Simulation summary

wurtzite-structure GaN with 16.7% of its cation sites occupied by Yb, fully relaxed, single Ga40Yb8N48 SQS by LDA (remark: the same calculation in r2SCAN+rVV10 missed its lab check) => basal-plane high-frequency permittivity ε∞,11, 3 ∥ c 6.00, high-frequency dielectric constant parallel to the c axis 6.14
the reaction CH3CH(CH2)OH* → CH3C(CH2)OH* + H* on Rh(111) by optB88-vdW//rev-vdW-DF2 (remark: the same calculation in rev-vdW-DF2 missed its lab check) => Ea from the adsorbed reactant 0.72 eV
the gas-phase dissociative ionization e⁻ + ZnEt(nBu) → ZnEt⁺ + nBu + 2 e⁻ by r2SCAN-D4//ωB97X-D3(BJ) (remark: not checked against measurements) => minimum energy thermochemically required for the reaction at 0 K 9.72 eV
clean Ru(0001), reaction CoCp2 → Co(C5H5)* + C5H5* (CoCp2 = bis(cyclopentadienyl)cobalt), in-plane cell area 1.01 nm², pressure of the gas 10 Pa by transition-state theory on rev-vdW-DF2//r2SCAN+rVV10 (remark: this method missed its lab check on sticking probabilities; a higher saddle may lie on the way; an unconfirmed saddle; crowded by its periodic images; its electronic state is in doubt; with estimated vibrations) => base-10 logarithm of the per-site net rate in s⁻¹ at 150 °C, assuming no competing reactions 4.0, base-10 logarithm of the per-site net rate in s⁻¹ at 250 °C, assuming no competing reactions 4.2, base-10 logarithm of the per-site net rate in s⁻¹ at 350 °C, assuming no competing reactions 4.2, base-10 logarithm of the per-site net rate in s⁻¹ at 450 °C, assuming no competing reactions 4.1
(101) surface of α-cristobalite SiO2 with a single-silanol density of 4.9 nm⁻², adsorbed product of the step O-HfI3* + H2S → O-HfI2(SH)* + HI (earlier: HfI4 binds at O-H and loses I as HI), surface coverage 0.61 nm⁻² by r2SCAN on r2SCAN+rVV10 geometries (remark: the product may have lower forms) => E_vac(with adsorbate) − E_vac(without adsorbate) 0.38 eV
a-InGaZnO4 model prepared by cooling at 3 K/ps, In atom (bonded to 6 O; 3.92 Å from the defect) at an O vacancy (charge +2; the missing O was bonded to 3 In; nearest metals In at 1.9 Å, In at 2.3 Å, In at 2.3 Å, Ga at 3.0 Å and Ga at 3.5 Å) by r2SCAN (remark: such values missed their lab check, which had only other elements; a learned potential made the glass; the sign means little, as η is near 1) => ¹¹⁵In quadrupole coupling C_Q (eQV_zz/h) -201 MHz, ηQ 0.96
diamond cubic Si, F interstitial defect complexed with C on a lattice site (F_i–C_Si), charge +1, C1 but nearly Cs symmetry, local vibrational mode: the 3rd highest of 4, mainly a stretch of Si-F by RPBE at r2SCAN's lattice => harmonic vibrational frequency (64-site supercell, single k-point) 541 1/cm
O_i in an a-Ta2O5 stack with TiN(001) electrodes on both sides, 1.9 Å from the terminating plane of the electrode at interface 1, density per area 8.6×10¹³ cm⁻² by HSE06 (remark: one site in one model; the defect moves or rebonds away from this site; another form of the defect shifts it differently; only its sign was checked against measurements) => change in the barrier to electrons at the gate electrode (positive when the effective work function goes up) 0.12 eV
amorphous Si3N4 film surface with NH2 and NH site densities of 4.3 and 4.3 nm⁻², respectively, bis(acetylacetonato)dioxomolybdenum adsorbed, in-plane cell area 2.33 nm² by transition-state theory on HSE06-D3(BJ)//r2SCAN+rVV10 (remark: not checked against measurements; one patch of a glass that a learned potential made; the slab has a lower form) => activation energy of non-dissociative desorption at 250 °C (Arrhenius) 1.26 eV, log10 of the rate constant for non-dissociative desorption in s⁻¹ at 150 °C 4.5, log10 of the rate constant for non-dissociative desorption in s⁻¹ at 250 °C 7.4, log10 of the rate constant for non-dissociative desorption in s⁻¹ at 350 °C 9.3, log10 of the rate constant for non-dissociative desorption in s⁻¹ at 450 °C 10.7
RuCp2 adsorbed on fluorinated monoclinic ZrO2(-111), with 18.0 F per nm², not dissociated, surface concentration 0.75E14 cm-2 by r2SCAN+rVV10 (remark: the surface is metastable, as it has a lower form; a bond of the surface opens) => surface deformation energy 2.54 eV, adsorbate contribution to the deformation energy 0.29 eV, interaction energy of the strained adsorbate and surface in the distortion/interaction analysis -3.53 eV, non-local van der Waals contribution to the adsorption energy -0.35 eV
initially clean NiAl(110) after adsorption of 8.7 Br atoms per nm², reaction Br(g) → Br(surface), 0.92 nm² slab cell by r2SCAN+rVV10 (remark: this method missed its lab check) => mean energy of reaction for building up this coverage from zero -3.07 eV
a-HfO2, reaction Hf-O + NH3 → Hf-NH2 + H-O of one molecule with one Hf-O bond, at one representative 2.2 Å Hf–O bond, attacked Hf coordinated by 6 O, leaving O by 4 Hf at 99°, 102° and 105° to that bond by r2SCAN on r2SCAN+rVV10 geometries (remark: the same calculation in r2SCAN+rVV10 missed its lab check on reaction energies; a learned potential made the glass; other bonds change too; the search is unsure in glasses with a metal; the attacked bond doesn't fully break) => net reaction energy E_rxn (reference: molecule in vacuum and empty glass matrix, negative values favorable) 2.27 eV
bare (101)-oriented anatase TiO2 substrate, ordered monolayer of the alcohol C12H26O (R-OH → RO* + H*, R = dodecyl, H* on a surface anion), surface density 3.45 molecules per nm², 2 in each cell by r2SCAN+rVV10 on rev-vdW-DF2 geometries (remark: this kind of calculation missed its lab check; such changes were mostly too negative; protons moved, so the layer isn't quite the equation's product) => WF shift vs. uncoated substrate (flat-band vacuum-level step) -1.81 eV
wurtzite ZnO, Au-on-Zn substitution (Au_Zn), charge 0, spin 1/2, about Cs symmetry, nucleus: O with 3 Zn at 1.94 to 2.02 Å and 1 Au at 2.04 Å, 2.04 Å from the atom with the most spin, mean of 2 alike by HSE06 => site-projected net spin of p character (PAW sphere) 0.073 electrons
Hf(HBr)(NH2)Br on Hf/N-terminated HfN(100) by optB88-vdW//rev-vdW-DF2 (remark: the same calculation in rev-vdW-DF2 missed its lab check; the program warned about an electronic state) => reaction energy to form it from solid hafnium and gaseous HBr, NH3 and H2 -4.16 eV
S-doped Σ9 (221)[1-10] symmetric tilt grain boundary in bcc Mo, Mo-site substitution at the loosest site, GB area per solute 0.89 nm² by r2SCAN (remark: this method missed its lab check; the solute relaxes over 1 Å off that site) => energy change on moving the solute from a substitutional site in bulk Mo to the segregation site -1.44 eV
gaseous SnF3(NH2)⁻, doublet, anion of: amidotrifluorotin by ωB97X-D3(BJ) => maximum Hirshfeld Nα − Nβ on one F atom 0.12, Hirshfeld spin density on the amido ligand 0.09
ScAl7N8 [Cm], Ru on Al's site, an ordered alloy, on the 2a site with 4 N neighbours at a mean 1.91 Å by HSE06 => ZPL energy for electron capture by the +1 charge state 2.73 eV, reorganization energy for electron capture by the q = +1 defect 0.81 eV, ⟨ħω⟩ (e⁻ capture, initial q = +1) 85 meV, lower limit of the Huang-Rhys parameter for electron capture at q = +1 9.5, classical CC-diagram barrier to nonradiative electron trapping by a defect of charge +1 1.14 eV, photoluminescence peak energy for radiative recombination of a conduction-band electron with the defect in charge state +1 1.92 eV
a-HfO2/a-InGaZnO4 interface with a nearby oxygen vacancy, 2.0 Å into the amorphous InGaZnO4 from interface 2, total charge +1, reaction: H in the O vacancy → the vacancy + H on a nearby anion by HISS + transition-state theory with a kT/h prefactor (remark: one path at one site in one model; the reactants have a lower arrangement; not checked against measurements) => log10 of the ZPE-corrected forward rate constant in s⁻¹ at 125 °C -3.2, log10 of the ZPE-corrected forward rate constant in s⁻¹ at 400 °C 3.6
TaC [Fm-3m], glide on (110) with slip vector 1/2[1-10], 3% compressive strain normal to the plane, including the work done against the constant normal stress by r2SCAN (remark: not checked against measurements) => unstable stacking fault energy γ_usf with relaxation only normal to the slip plane 2460 mJ/m², normalised shear displacement at the peak of the γ-line, out-of-plane relaxation only 0.5, ideal shear strength (atoms relaxed only normal to the slip plane) 34.80 GPa
diamond-cubic Ge [Fd-3m], vacancy of Ge, net spin 1 μB at charge -3 and 0 μB at charge -4 by HISS + one-dimensional multiphonon theory with HSE06 coupling (remark: depends on where the coupling is taken; such values missed their lab check badly, and real capture can be far faster) => direct MPE electron capture cross section at room temperature (initial charge -3) 8.9e-18 cm²
Ti_n cluster (n = 6) adsorbed on a 1T-phase HfS2 monolayer, most stable of the structures adsorbed flat by r2SCAN+rVV10 (remark: its magnetic state differs between methods) => shortest Ti-Ti internuclear distance in the cluster 3.15 Å, d_min to surface S 2.25 Å, cluster net charge from Bader analysis 6.38 e, Σm_Hirshfeld over the cluster atoms (spin only) 5.7 μ_B, binding energy of the cluster to the surface, relative to the free cluster in the same frozen geometry (positive if bound) 16.94 eV
surface-bound CH2CH on (001)-oriented, Mo/N-terminated beta-phase Mo2N by r2SCAN+rVV10//rev-vdW-DF2 (remark: the same calculation in rev-vdW-DF2 missed its lab check) => ΔEf [CH4(g)/H2(g) reference] 1.47 eV
zinc blende GaAs [F-43m], P-on-Ga substitution (P_Ga), charge-state-specific ground-state geometry by r2SCAN => charge-state transition level (+/2+) referenced to the VBM 0.42 eV, linear pressure coefficient of ε(+2/+1) − E_VBM 12 meV/GPa, pressure coefficient of the (+2/+1) transition level relative to the conduction band, as depth below the CBM 99 meV/GPa
H2O* → OH* + H* on O-precovered, Al-terminated RuAl(100) (20.5 O/nm²), slab cell with a surface area of 1.07 nm² by r2SCAN+rVV10//rev-vdW-DF2 (remark: not checked against measurements; the surface itself rearranges; an adsorbed state may be short-lived; the layer rearranges into a higher form than its reference, and a lower one may exist; the layer has a lower arrangement that the search missed; may include a further rebuilding of the surface) => reaction energy relative to isolated adsorbed species, without coadsorbate interactions -2.34 eV
gas-phase reaction GaEt3(SMe2) → GaEt3 + Me2S by a collision-limit estimate on ωB97M-V//PBE0-D3(BJ) (remark: not checked against measurements) => log10 k∞ (s⁻¹), upper bound, 200 °C 12.1
an O vacancy holding one H in amorphous In-Ga-Zn oxide (In:Ga:Zn = 4:2:3) by HSE06 (remark: a learned potential made the glass; not checked against measurements; the RPA puts such levels lower in energy; leaves out sites that trap nothing; some of its traps are shallow in r2SCAN, and may ionise in a larger cell) => SD of the (+1/-1) CTL over sites 0.24 eV, SD of the (+1/-1) CTL over sites, with any downhill hop taken in both charge states 0.19 eV
reaction IrH2Cl(g) + e⁻ → IrH2⁻(g) + Cl(g) by ωB97M-V//ωB97X-D3(BJ) (remark: not checked against measurements; unsure, as CCSD(T) disagrees; a ground state's spin is unsure) => minimum energy thermochemically required for the reaction at 0 K 2.68 eV
the reaction CCCHCHCHCHCHO* + O* → CCCHCHCHCHCO* + OH* on Cu(111) by non-spin-polarized r2SCAN+rVV10//rev-vdW-DF2 in VASP (remark: the same calculation in rev-vdW-DF2 missed its lab check; these minima needn't be the lowest) => forward energy barrier measured from the nearest reactant-side minimum along the reaction path 1.387 eV, transition-state energy relative to the local minimum just after it on the reaction path 0.596 eV